formula  space group  case  method  remark  result
zinc selenogallate  P-42m  mobile electrons  HSE06 + SOC  -  highest power factor over relaxation time (with a coefficient of at least 100 microvolt per K, 300 K) 1.6 ×10¹⁰ W/(m K² s); highest power factor over relaxation time (with a coefficient of at least 100 microvolt per K, 600 K) 7.9 ×10¹⁰ W/(m K² s); highest power factor over relaxation time (with a coefficient of at least 100 microvolt per K, 900 K) 25 ×10¹⁰ W/(m K² s)
Se4TeTi  Imma  mobile electrons  r2SCAN + SOC  The undoped crystal's own electrons and holes change the coefficient by 10 μV/K or more up to 10¹⁸ per cm³ at 300 K, up to 10²⁰ at 600 K and up to 10²⁰ at 900 K, and the second set's often at heavier doping and lower temperature too. Those values, of which some even have their sign reversed, hang on the gap, and on giving electrons and holes the same relaxation time. r2SCAN usually makes a gap too narrow. HSE06 gives these bands a gap of 0.45 eV  highest power factor over relaxation time (300 K) 16 ×10¹⁰ W/(m K² s); highest power factor over relaxation time (600 K) 39 ×10¹⁰ W/(m K² s); highest power factor over relaxation time (900 K) 53 ×10¹⁰ W/(m K² s)
Ag2B2SSe3  C2  holes  r2SCAN + SOC  -  highest power factor over relaxation time (300 K) 27 ×10¹⁰ W/(m K² s); highest power factor over relaxation time (600 K) 64 ×10¹⁰ W/(m K² s); highest power factor over relaxation time (900 K) 87 ×10¹⁰ W/(m K² s)
MgIn2Te4  I-4  electrons  r2SCAN + SOC  -  highest power factor over relaxation time (300 K) 9.4 ×10¹⁰ W/(m K² s); highest power factor over relaxation time (600 K) 32 ×10¹⁰ W/(m K² s); highest power factor over relaxation time (900 K) 56 ×10¹⁰ W/(m K² s)
B-diniobium pentoxide  -  mobile electrons  HSE06 + SOC  -  highest power factor over relaxation time (300 K) 14 ×10¹⁰ W/(m K² s); highest power factor over relaxation time (600 K) 37 ×10¹⁰ W/(m K² s); highest power factor over relaxation time (900 K) 52 ×10¹⁰ W/(m K² s)
PdPt3Se8  R-3m  mobile electrons  HSE06 + SOC  -  highest power factor over relaxation time (300 K) 6.1 ×10¹⁰ W/(m K² s); highest power factor over relaxation time (600 K) 16 ×10¹⁰ W/(m K² s); highest power factor over relaxation time (900 K) 29 ×10¹⁰ W/(m K² s)
CaLa2O4  Pnma  holes  r2SCAN + SOC  -  highest power factor over relaxation time (300 K) 7.6 ×10¹⁰ W/(m K² s); highest power factor over relaxation time (600 K) 11 ×10¹⁰ W/(m K² s); highest power factor over relaxation time (900 K) 14 ×10¹⁰ W/(m K² s)
double perovskite Ca2O6SbSc  -  holes  r2SCAN + SOC  -  highest power factor over relaxation time (300 K) 19 ×10¹⁰ W/(m K² s); highest power factor over relaxation time (600 K) 23 ×10¹⁰ W/(m K² s); highest power factor over relaxation time (900 K) 25 ×10¹⁰ W/(m K² s)